Ba2Cu3O4F2 (I4/mmm) by r²SCAN → rms thermal displacement of F atoms parallel to c at 298 K 0.148 Å, root-mean-square displacement of fluorine perpendicular to the c axis at 298 K 0.147 Å